formula  symmetry  case  functional  remark  result
amorphous In-Ga-Zn oxide (In:Ga:Zn = 10:1:1)  -  O atom (bonded to 3 In and 1 Ga at 2.10 to 2.17 Å), defect-free, quenched sample 2  r2SCAN meta-GGA  such values missed their lab check; a learned potential made the glass  nuclear quadrupole coupling constant C_Q of ¹⁷O 2.26 MHz; electric-field-gradient (EFG) asymmetry η 0.80
rock-salt AlN doped with 50 at.% Cr (cation basis)  -  σ = 0, single SQS configuration, Al$_{24}$Cr$_{24}$N$_{48}$  r²SCAN+rVV10  an electronic state is unsure  crystal volume per cation-sublattice site 17.37 Å3; total magnetic moment of the cell (spin only, ferromagnetic initialization) 72 μB
ZB GaAs  -  point defect O$_{\mathrm{As}}$, defect charge -1, O relaxes away from the ideal site  r²SCAN + T-matrix  not checked against measurements; the defect's scattering is probably a little low; a weak resonance can come from the cell's size; rough, as a distortion around the defect is nearly unstable  frequency of resonant phonon scattering 1.0 THz
CuAl$_2$  I4/mcm  point defect C$_{\mathrm{i}}$  r2SCAN meta-GGA  not checked against measurements  formation energy relative to the most stable C site in the extreme Cu-rich limit, where a native defect has zero formation energy 0.00 eV; formation energy relative to the most stable C site in the extreme Al-rich limit, where a native defect has zero formation energy 0.00 eV; formation energy relative to the most stable C site, at the midpoint of the chemical potential range 0.00 eV
c-BAs  -  point defect Fe$_{\mathrm{B}}$, +1 charge state, 1 × 10²⁰ defects per cm³, excluding phonon scattering by free carriers  PBEsol (partly with r²SCAN force constants) + T-matrix and Boltzmann transport  the same calculation in r2SCAN missed its lab check on dopants that give free carriers; from a small supercell, whose images affect the defect strongly  mean inverse phonon lifetime at 1.5 THz from defect-induced force-constant changes alone 0.25 ns⁻¹; mean inverse phonon lifetime at 2 THz from defect-induced force-constant changes alone 0.80 ns⁻¹; mean inverse phonon lifetime at 3 THz from defect-induced force-constant changes alone 5.5 ns⁻¹; mean inverse phonon lifetime at 4 THz from defect-induced force-constant changes alone 96 ns⁻¹; mean inverse phonon lifetime at 6 THz from defect-induced force-constant changes alone 49 ns⁻¹; mean inverse phonon lifetime at 8 THz from defect-induced force-constant changes alone 28 ns⁻¹
aqueous-phase [ZnCl$_3$(H$_2$O)]−  -  tetrahedral geometry, singlet state  ωB97M-V/SMD//B3LYP-D4 with 12 explicit outer waters  -  combined IAO charge of all outer-sphere H2O molecules -0.12 e
Ag  Fm$\bar{3}$m  glide on (111) with slip vector 1/6[11$\bar{2}$]  RPBE on r²SCAN geometries  not checked against measurements  γ$_{usf}$ with in-plane atomic positions held fixed and relaxation along the plane normal 83.8 mJ/m²; generalized stacking fault energy (GSFE) at the end of the slip path, relaxed only normal to the fault plane 14.0 mJ/m²
amorphous mixed oxide of indium, gallium and zinc in the atomic proportions 1:2:1  -  In atom (neighbours O at 2.08, 2.10, 2.15, 2.16 and 2.18 Å; nearest metal In at 3.04 Å; 2.23 Å from the defect) at an O vacancy (charge +1; the missing O was bonded to 2 In, 1 Ga and 1 Zn; nearest metals Zn at 2.1 Å, In at 2.2 Å, In at 2.3 Å, Ga at 2.5 Å and In at 3.3 Å)  r2SCAN meta-GGA  a learned potential made the glass; this form is never the stable one in HSE06  N$_s$↑ − N$_s$↓ in the atom's PAW sphere 0.009 electrons; atomic p spin population (PAW sphere) 0.006 electrons; atomic d spin population ρ$_d$ within the PAW radius 0.004 electrons
alpha-Si3N4  P31c  Rh on Si's site, on the 6c site with 4 N neighbours at a mean 1.74 Å  DD-RSH-CAM  -  0–0 transition energy for hole capture starting from charge state -2 4.23 eV; E$_{rel}$ (h⁺ capture at q = -2) 1.01 eV; mean phonon energy of the q → q + 1 hole-capture transition with q = -2 84 meV; HR factor S, lower limit (h⁺ capture, charge state -2) 12.1; classical barrier height E$_b$ for nonradiative h⁺ capture at q = -2 2.56 eV; luminescence band maximum for radiative capture of a hole by the defect with charge -2 3.22 eV
freestanding (0001)-oriented film of wurtzite AlN (P63mc, 6 cation layers thick)  -  2×2 supercell, 3 NH$_2$⁻ adsorbed on the positive surface and as many H⁺ on the negative surface per 33 Å² cell  PBEsol on r²SCAN+rVV10 geometries  not checked against measurements  surface energy per unit area (mean of both faces, relative to the crystal and free NH3 at 0 K) 0.55 J m-2; energy relative to bulk wurtzite (P63mc) and isolated NH$_3$ at 0 K 95.1 meV per cation; NH$_3$ adsorption energy per pair of charges placed on the faces, relative to the clean slab (negative if exothermic) -4.248 eV
aqueous cleavage of the Si-O bond of Si(OH)-O at a corner of the prism Si6O9, on the edge between its two triangles, whose other corners bear H (a cluster model of SiO2) by OH⁻  -  with 3 extra explicit water molecules and 1 M etchant, via an associative route  r²SCAN-D4/SMD//B3LYP-D4  this method missed its lab check; the change with temperature is unreliable  log10(k$_{Eyring}$/s⁻¹) per bond at 80 °C with 1 mol/L etchant 2.9
β-ZrF$_4$(100) with one added ZrF$_4$ unit  -  reaction Zr* + F* + Hacac(g) → Zr(acac)* + HF(g) at the added Zr atom (originally bonded to 6 F), 1.54 nm² surface cell  RPBE//r²SCAN+rVV10  not checked against measurements  energy change on ligand uptake -0.10 eV
indium gallium oxide (amorphous, 1 In per 5 Ga)  -  Ga atom (bonded to 5 O; to 6 O without the defect; 2.26 Å from the defect) at an O vacancy (charge 0; the missing O was bonded to 4 Ga; nearest metals Ga at 1.3 Å, Ga at 1.6 Å, Ga at 2.3 Å, Ga at 2.3 Å and Ga at 3.4 Å)  r2SCAN meta-GGA  such values missed their lab check; a learned potential made the glass  ⁷¹Ga QCC (C_Q) 20.3 MHz; electric-field-gradient (EFG) asymmetry η 0.43
the aqueous equilibrium [Ru(NH3)2(H2O)4]²⁺ ⇌ [Ru(NH3)2(OH)(H2O)3]⁺ + H⁺  -  -  r²SCAN-D4/SMD//B3LYP-D4 with 12 explicit outer waters  the same calculation in ωB97M-V/SMD missed its lab check; the method's mean absolute error on like measurements is 2.6 log units  pK_a at 25 °C 7.8
(101) face of α-cristobalite (SiO$_2$) bearing 4.9 single silanol groups per square nanometer  -  bis(ethylcyclopentadienyl)ruthenium adsorbed on a full inhibitor layer of (dimethylamino)trimethylsilane (bound by SiMe3(NMe2) + H* → SiC3H9* + C2H7N; 2.5 per nm²), 1.63 nm² supercell  ωB97M-V//r²SCAN+rVV10  not checked against measurements  molecular ΔE$_{ads}$ (negative for binding) -0.72 eV
4H-SiC  -  point defect Ar$_{\mathrm{i}}$  DD-RSH-CAM  the carriers may be the host's own; a lower state may be missing; a charge may not be stable; this method missed its lab check  double donor level (1+/2+) above E$_v$ 1.53 eV; double donor level (1+/2+) below E$_c$ 1.81 eV; donor level (0/1+) above E$_v$ 1.72 eV; donor ionization energy (0/1+) 1.61 eV
amorphous mixed oxide of indium, gallium and zinc in the atomic proportions 3:1:1  -  In atom (bonded to 5 O; 3.69 Å from the defect) at an O vacancy holding one H (charge -1; as H on metal; the missing O was bonded to 2 In and 1 Zn; nearest metals Ga at 1.1 Å, Zn at 1.8 Å, Zn at 2.0 Å, In at 3.3 Å and Zn at 3.4 Å)  LAK on r²SCAN geometries  such values missed their lab check, which had only other elements; a learned potential made the glass; it may ionize in a larger cell; metals trap two of the electrons, and in HSE06 such forms are almost never as stable as charge +1  quadrupole coupling constant C_Q of ¹¹⁵In -283 MHz
α-AlF$_3$  -  point defect S$_{\mathrm{F}}$  r2SCAN meta-GGA  this charge state isn't settled  local magnetic moment on the S atom in charge state +4, within its PAW sphere 0.51 μB; local magnetic moment on the S atom in charge state +2, within its PAW sphere 0.53 μB; local magnetic moment on the S atom in charge state 0, within its PAW sphere 0.56 μB
Rh  Fm$\bar{3}$m  free-standing (100) slab, 0.76 nm thick,, 4 atomic planes, ordered array of 6.9 O adatoms per nm² on the upper surface, at 300 K, current flow in the [011] direction  r2SCAN meta-GGA  not checked against measurements  ballistic conductance per unit width G/W 12.8 G₀/nm; conductance per unit cross-section in the ballistic limit 1.31 ×10¹⁵ S/m²; ballistic conductance per unit area relative to bulk 0.565; σ/σ$_{bulk}$ (same constant τ) 0.347
BPSG (Si$_{28}$B$_6$P$_4$O$_{75}$ model, Si:B:P = 14:3:2)  -  reaction Si-O + H2O → Si-OH + H-O of one molecule with one Si-O bond, for one representative 1.61 Å Si–O bond, attacked Si coordinated by 4 O, leaving O by 2 Si, Si–O–Si angle 144°  r²SCAN on r²SCAN+rVV10 geometries  barely checked against measurements; the glass is a bond-switching model; probably about 0.2 eV too low, to judge by coupled cluster on molecules  energy of the transition state with respect to the separated reactants (free molecule and glass) 1.49 eV
gas-phase ligand exchange MoH2Cp2 + AlCl3 → MoH2CpCl + AlCpCl2  -  -  ωB97X-D3(BJ)  -  entropy of reaction at 298 K and 1 bar 48.2 J/(mol K); zero-point energy correction to the reaction enthalpy -4.2 kJ mol⁻¹
O at the Σ13 (431)[-111] symmetric tilt grain boundary in bcc Mo  -  0.99 solute atoms per nm²  RPBE  the same calculation in r2SCAN missed its lab check  strongest-binding-site segregation energy, relative to the most stable site in bulk Mo (negative if bound) -2.06 eV
CH3CH2CH2CH adsorbed on Ru(10-11)  -  -  RPBE//rev-vdW-DF2  the same calculation in rev-vdW-DF2 missed its lab check; some starts fell apart, so it may be short-lived  formation energy relative to CH$_4$(g) and H$_2$(g) 3.12 eV
gas-phase reaction between MoO$_2$F$_2$ and H$_2$ yielding the addition product MoH(O)(OH)F$_2$  -  -  transition-state theory with Eckart tunneling on ωB97M-V//ωB97X-D3(BJ)  not checked against measurements; may be far slower at low pressure  log10 of the reaction efficiency k/k$_{coll}$ at 100 °C in the high-pressure limit -24.5; log10 of the reaction efficiency k/k$_{coll}$ at 200 °C in the high-pressure limit -20.3; log10 of the reaction efficiency k/k$_{coll}$ at 300 °C in the high-pressure limit -17.4; log10 of the reaction efficiency k/k$_{coll}$ at 400 °C in the high-pressure limit -15.3
amorphous InGaZnO4 of low density (5.24 g/cm³)  -  O atom (bonded to 1 In, 1 Ga and 1 Zn; 3.45 Å from the defect) at interstitial H (charge +1; as a hydroxyl; nearest metals In at 2.4 Å, In at 2.6 Å, Ga at 2.9 Å, Ga at 3.0 Å and Zn at 3.2 Å)  r2SCAN meta-GGA  not checked against measurements; a learned potential made the glass; without the cell's charged background, about 0.2 eV higher per unit of positive charge; with the core hole its sign may differ  initial-state oxygen 1s core-electron binding energy minus its mean value in the film without defects 0.01 eV; initial-state O 1s core-level binding energy shift relative to the same atom in the defect-free structure 0.14 eV
gas-phase reaction Zr(NHtBu)(OMe)3 → Zr(OMe)3 + NHtBu  -  -  a collision-limit estimate on PBE0-D3(BJ)  not checked against measurements  upper-limit estimate of log10(k$_∞$ / s⁻¹) at T = 200 °C -20.8; upper-limit estimate of log10(k$_∞$ / s⁻¹) at T = 300 °C -13.5; upper-limit estimate of log10(k$_∞$ / s⁻¹) at T = 400 °C -8.4
amorphous Ga-Zn oxide (Ga:Zn = 1:2)  -  Ga atom (bonded to 4 O; 3.44 Å from the defect) at an O vacancy (charge +2; the missing O was bonded to 1 Ga and 2 Zn; nearest metals Zn at 2.5 Å, Zn at 2.5 Å, Ga at 2.9 Å, Ga at 3.1 Å and Ga at 3.4 Å)  HSE06 on r²SCAN geometries  such values missed their lab check; a learned potential made the glass; includes a lasting rearrangement of the glass; the sign means little, as η is near 1  ⁷¹Ga QCC (C_Q) 12.2 MHz
gas-phase dissociation RhCp(C2Me2)(CO)⁺ → RhCp(C2Me2) + CO⁺  -  C2Me2: 2-butyne  ωB97M-V//ωB97X-D3(BJ)  not checked against measurements  energy change on dissociation at 0 K 8.69 eV
gaseous Se(SMe)2⁻  -  doublet, anion of: bis(methanethiolato)selenium  ωB97X-D3(BJ)  -  zero-point energy correction 2.092 eV
Al$_3$Sc  Pm$\bar{3}$m  V_Al–He complex  r2SCAN meta-GGA  not checked against measurements  base-10 logarithm of the number of vacancies per host atom needed to bind half of the helium atoms at 100 °C -24.4; base-10 logarithm of the number of vacancies per host atom needed to bind half of the helium atoms at 400 °C -14.0; base-10 logarithm of the number of vacancies per host atom needed to bind half of the helium atoms at 800 °C -9.2
bare Si(100), with buckled dimers (p(2×2))  -  Br atom (in Br3Ti; bonded to Ti, and to Si of the surface; one of 2 alike) of reacted TiBr4 (split into Br3Ti (on Si) and Br (on Si)), coverage 0.85 per nm²  r²SCAN ΔSCF on r²SCAN+rVV10 geometries  not checked against measurements; other products may be lower  Br 3d5/2 core-level shift (CLS) from the line of Br bound to Ti in gas-phase TiBr$_4$ -1.12 eV; Br 3d5/2 binding-energy shift excluding final-state relaxation, relative to Br bound to Ti in gaseous TiBr$_4$ 0.75 eV; Br 3d5/2 final-state shift (screening part only) vs. Ti-bonded Br in TiBr$_4$(g) -1.87 eV
Si segregated to the Σ11 (113)[1$\bar{1}$0] symmetric tilt GB in face-centred cubic Al  -  number of solute atoms per unit GB area = 1.08 nm⁻²  RPBE  the same calculation in r2SCAN missed its lab check  strongest-binding-site segregation energy, relative to the most stable site in bulk Al (negative if bound) -0.10 eV